With DD-PBE0 on HSE06 geometries, we obtain for an Ag–H defect pair (Ag_{Si}–H_{i}) in diamond cubic Si (space group No. 227) (charge 0, spin 1, about C3v symmetry, nucleus: Si with 3 Si at 2.32 to 2.33 Å and 1 Ag at 2.44 Å, with the most spin, mean of 3 alike) (remark: not fully relaxed; the isotropic part lacks core polarization) a ²⁹Si isotropic hyperfine coupling constant of -35.7 MHz and an anisotropic ²⁹Si hyperfine constant b (A∥ = a + 2b) of -17.1 MHz.